Simulation summary

Task: estimate the DFT (r2SCAN) result for Cr₂CeIO₈ (Cmmm).
Answer: per-atom electron population of the occupied I(5p) states 1.8, E_F-referenced center of mass of the occupied I 5p partial DOS -7.82 eV, per-atom electron population of the occupied O(2p) states 4.8 and E_F-referenced center of mass of the occupied O 2p partial DOS -3.81 eV

Task: estimate the r2SCAN+rVV10 result for C₄H₁₀Cl₂FeN₂ (C2/c).
Answer: per-atom electron population of the occupied C(2p) states 2.7, carbon 2p band centre (filled states only, valence band top at zero) -7.03 eV, per-atom electron population of the occupied Cl(3p) states 5.6 and chlorine 3p band centre (filled states only, valence band top at zero) -4.01 eV

Q: What does r2SCAN+U+rVV10 give for BaMnSn₂Br₈ (barium manganese tin bromide) (P1̄)?
A: The per-atom electron population of the occupied Ba(5p) states is 6.0, the barium 5p band centre (filled states only, valence band top at zero) is -12.20 eV, the per-atom electron population of the occupied Mn(3d) states is 5.2, the manganese 3d band centre (filled states only, valence band top at zero) is -3.40 eV, the per-atom electron population of the occupied Sn(5s) states is 1.9 and the tin 5s band centre (filled states only, valence band top at zero) is -4.79 eV.

Task: estimate the r2SCAN+rVV10 result for YLaGeCl₂ (P3m1).
Answer: per-atom electron population of the occupied Ge(4s) states 1.4, germanium 4s band centre (filled states only, valence band top at zero) -7.34 eV, per-atom electron population of the occupied Ge(4p) states 3.3, germanium 4p band centre (filled states only, valence band top at zero) -0.97 eV, per-atom electron population of the occupied Cl(3p) states 5.4 and chlorine 3p band centre (filled states only, valence band top at zero) -4.92 eV

Q: What does r2SCAN+rVV10 give for C₁₄H₁₅BrO₄S (P1̄)?
A: The per-atom electron population of the occupied C(2p) states is 2.8, the carbon 2p band centre (filled states only, valence band top at zero) is -5.07 eV, the per-atom electron population of the occupied H(1s) states is 0.7, the hydrogen 1s band centre (filled states only, valence band top at zero) is -5.29 eV, the per-atom electron population of the occupied O(2p) states is 4.5 and the oxygen 2p band centre (filled states only, valence band top at zero) is -4.17 eV.

Task: estimate the r2SCAN+rVV10 result for K₂HAt (Pnma).
Answer: per-atom electron population of the occupied K(3p) states 6.0, potassium 3p band centre (filled states only, valence band top at zero) -13.23 eV, per-atom electron population of the occupied H(1s) states 1.6, hydrogen 1s band centre (filled states only, valence band top at zero) -0.19 eV, per-atom electron population of the occupied At(6p) states 5.7 and astatine 6p band centre (filled states only, valence band top at zero) -1.55 eV

Task: estimate the DFT (r2SCAN) result for intermetallic YMgRu (P2₁/c).
Answer: per-atom electron population of the occupied Y(4d) states 2.1, E_F-referenced center of mass of the occupied Y 4d partial DOS -1.90 eV, per-atom electron population of the occupied Ru(4d) states 7.7 and E_F-referenced center of mass of the occupied Ru 4d partial DOS -2.00 eV

Q: What does r2SCAN+U give for K2Np2O7 (Imma)?
A: The per-atom electron population of the occupied O(2p) states is 4.5 and the oxygen 2p band centre (filled states only, valence band top at zero) is -2.12 eV.

Task: estimate the DFT (r2SCAN) result for Pt₅GeSb (P4/mmm).
Answer: per-atom electron population of the occupied Pt(5d) states 9.1, E_F-referenced center of mass of the occupied Pt 5d partial DOS -3.71 eV, per-atom electron population of the occupied Ge(4s) states 1.4, E_F-referenced center of mass of the occupied Ge 4s partial DOS -10.63 eV, per-atom electron population of the occupied Ge(4p) states 2.9 and E_F-referenced center of mass of the occupied Ge 4p partial DOS -5.26 eV

Q: What does r2SCAN+U give for Mg₃FeAl₁₂Si₄O₃₆B₄ (Pm)?
A: The per-atom electron population of the occupied Fe(3d) states is 6.2, the iron 3d band centre (filled states only, valence band top at zero) is -3.17 eV, the per-atom electron population of the occupied Al(3p) states is 0.7, the aluminum 3p band centre (filled states only, valence band top at zero) is -6.09 eV, the per-atom electron population of the occupied Si(3p) states is 0.9 and the silicon 3p band centre (filled states only, valence band top at zero) is -6.25 eV.

Q: What does r2SCAN+rVV10 give for NaCs₂BAs₂ (C2/m)?
A: The per-atom electron population of the occupied Cs(5p) states is 6.0, the cesium 5p band centre (filled states only, valence band top at zero) is -8.97 eV, the per-atom electron population of the occupied B(2p) states is 2.5, the per-atom electron population of the occupied As(4s) states is 1.6, the arsenic 4s band centre (filled states only, valence band top at zero) is -9.71 eV and the per-atom electron population of the occupied As(4p) states is 4.2.

Q: What does DFT (r2SCAN) give for intermetallic RbAu₄In₆ (P6̄m2)?
A: The per-atom electron population of the occupied Rb(4p) states is 6.0, the E_F-referenced center of mass of the occupied Rb 4p partial DOS is -12.00 eV, the per-atom electron population of the occupied Au(5d) states is 9.6, the E_F-referenced center of mass of the occupied Au 5d partial DOS is -4.93 eV, the per-atom electron population of the occupied In(5s) states is 1.3 and the E_F-referenced center of mass of the occupied In 5s partial DOS is -5.24 eV.

Q: What does DFT (r2SCAN) give for intermetallic CaPd₂Au₅ (Pbam)?
A: The per-atom electron population of the occupied Pd(4d) states is 9.5, the E_F-referenced center of mass of the occupied Pd 4d partial DOS is -2.29 eV, the per-atom electron population of the occupied Au(5d) states is 9.8 and the E_F-referenced center of mass of the occupied Au 5d partial DOS is -4.26 eV.

Q: What does DFT (r2SCAN) give for Bi₃AlMo₂O₁₂ (bismuth aluminum molybdenum oxide) (C2/c)?
A: The per-atom electron population of the occupied Mo(4d) states is 3.4, the molybdenum 4d band centre (filled states only, valence band top at zero) is -4.41 eV, the per-atom electron population of the occupied O(2p) states is 4.9 and the oxygen 2p band centre (filled states only, valence band top at zero) is -2.68 eV.

Task: estimate the DFT (r2SCAN) result for La₂Fe₂Sn₂C (lanthanum iron tin carbide) (C2/m).
Answer: per-atom electron population of the occupied Sn(5s) states 1.4, E_F-referenced center of mass of the occupied Sn 5s partial DOS -7.67 eV, per-atom electron population of the occupied Sn(5p) states 3.0, E_F-referenced center of mass of the occupied Sn 5p partial DOS -2.41 eV, per-atom electron population of the occupied C(2p) states 3.2 and E_F-referenced center of mass of the occupied C 2p partial DOS -3.27 eV

Task: estimate the r2SCAN+U result for LiFeSi2O6 (P21/c).
Answer: per-atom electron population of the occupied Fe(3d) states 5.6, iron 3d band centre (filled states only, valence band top at zero) -5.52 eV, per-atom electron population of the occupied Si(3p) states 0.9, silicon 3p band centre (filled states only, valence band top at zero) -4.64 eV, per-atom electron population of the occupied O(2p) states 5.2 and oxygen 2p band centre (filled states only, valence band top at zero) -2.82 eV